DFT results

Calculations on the (310) surface of Hf4ZrN5 (space group I4/m) (ending in Hf4ZrN5 over Hf4ZrN5) with DFT (r2SCAN) yield a surface energy of 1.63 J/m2.
Calculations on the MgCa3O4 (001) surface (space group Pmmm) (half a layer of CaO termination above Ca) with DFT (r2SCAN) yield a surface energy of 1.21 J/m2.
With DFT (r2SCAN), we obtain for the full-Heusler TiCo2Ge (110) surface (TiCo2Ge termination above TiCo2Ge) a surface energy of 2.20 J/m2.
Calculations on the GaTi3N (130) surface (space group Cmcm) (Ga termination above 3 Ti) with DFT (r2SCAN) yield a surface energy of 1.99 J/m2.
With DFT (r2SCAN), we obtain for the (11-2) surface of SrV4O8 (space group C2/m) (ending in 2 O over 2 V) a surface energy of 0.69 J/m2.
With DFT (r2SCAN), we obtain for the Ba3B6O11F2 (100) surface (space group P2_1) (O termination above 2 Ba) a surface energy of 0.90 J/m2.
Calculations on the antiperovskite SnCa3O (210) surface (space group Pm-3m) (half a layer of CaSn termination above Ca2O) with DFT (r2SCAN) yield a surface energy of 1.10 J/m2.
With DFT (r2SCAN), we obtain for the Al4NiLa2Ge2 (103) surface (space group I4/mmm) (La termination above Al) a surface energy of 1.31 J/m2.
Calculations on the NaCl-type lanthanum monoantimonide (110) surface (half a layer of LaSb termination above LaSb) with r2SCAN+rVV10 yield a surface energy of 0.99 J/m2.
With r2SCAN+U, we obtain for the (100) surface of Ba2Ni2ClF7 (space group P21/m) (ending in 2 F over 2 F and Ba) a surface energy of 0.42 J/m2.
With DFT (r2SCAN), we obtain for the (112) surface of LaAgIn5 (space group P4/mmm) (ending in 2 In over LaAgIn) a surface energy of 0.62 J/m2.
Calculations on the hexagonal GaYO3 (10-10) surface (space group P6_3cm) (O termination above YGaO, O and GaYO3) with DFT (r2SCAN) yield a surface energy of 1.11 J/m2.
Calculations on the (001) face of silver tetrafluoroaurate (AgAuF4) (space group I4/mcm) (half a layer of Au termination above 2 F) with DFT (r2SCAN) yield a surface energy of 0.35 J/m2.
With DFT (r2SCAN), we obtain for the (010) surface of CaWO4 (space group P2/c) (ending in 2 O over Ca) a surface energy of 0.42 J/m2.
With r2SCAN+rVV10, we obtain for the Sn2SrSe3 (101) surface (space group Immm) (half a layer of SrSe termination above SnSe) a surface energy of 0.48 J/m2.
Calculations on the (01-1) surface of Ti3Te5 (space group P-1) (ending in half a plane of Ti over 5 Te, Ti and 3 Ti) with r2SCAN+rVV10 yield a surface energy of 0.49 J/m2.
With r2SCAN+rVV10, we obtain for the (102) face of silver aluminum ditelluride (AgAlTe2) (space group I-42d) (Te termination above Ag2Al2Te2) a surface energy of 0.48 J/m2.
Calculations on the Ga5FeHf (112) surface (space group P4/mmm) (2 Ga termination above HfFeGa) with DFT (r2SCAN) yield a surface energy of 1.04 J/m2.
Calculations on the PtLa2BaO5 (100) surface (space group P4/mbm) (La termination above 2 O) with DFT (r2SCAN) (remark: The ionisation energy lies outside the usual range, so it may be wrong) yield a surface energy of 1.42 J/m2.
With DFT (r2SCAN), we obtain for the chalcopyrite CaGeN2 (110) surface (N termination above CaGe) a surface energy of 1.47 J/m2.
Calculations on the (10-14) surface of La2Fe2I (space group P63/mmc) (ending in 2 La over Fe2I) with r2SCAN+rVV10 yield a surface energy of 1.15 J/m2.
With r2SCAN+rVV10, we obtain for the (001) face of antimony(III) sulfide (Sb2S3) (space group C2/m) (S termination above S and Sb) a surface energy of 0.12 J/m2.
Calculations on the NbFeF6 (01-1) surface (space group P-1) (F termination above 2 F) with r2SCAN+U yield a surface energy of 0.28 J/m2.
Calculations on the VBaTlO4 (001) surface (space group Pnma) (Ba termination above 2 O) with DFT (r2SCAN) yield a surface energy of 0.55 J/m2.
Calculations on the Al4AuPdCa2 (100) surface (space group Amm2) (half a layer of CaAu termination above Al) with DFT (r2SCAN) yield a surface energy of 1.38 J/m2.
With DFT (r2SCAN), we obtain for the (10-2) surface of CaZrGeO5 (space group P-1) (ending in O over O and O) a surface energy of 1.20 J/m2.
Calculations on the SnVNi2 (31-1) surface (space group C2/m) (SnVNi2 termination above SnVNi2) with DFT (r2SCAN) yield a surface energy of 1.38 J/m2.
With DFT (r2SCAN), we obtain for the GaNiTm (100) surface (space group Pnma) (Tm termination above Ga) a surface energy of 1.60 J/m2.
Calculations on the (10-1) surface of C18H20Cu2I2N2O4S2 (space group P-1) (ending in OH (out of O2H) over O (out of O2H) and H) with r2SCAN+rVV10 yield a surface energy of 0.16 J/m2.
Calculations on the MnCuLaSe3 (100) surface (space group P2_1/m) (Se termination above Mn, Se and La) with DFT (r2SCAN) yield a surface energy of 0.39 J/m2.
With DFT (r2SCAN), we obtain for the ZnBa2N2 (001) surface (space group I4/mmm) (Ba termination above N) a surface energy of 0.65 J/m2.
With DFT (r2SCAN), we obtain for the Al6Co5Mn (100) surface (space group Cmmm) (Al6Co5Mn termination above Al6Co5Mn) a surface energy of 2.08 J/m2.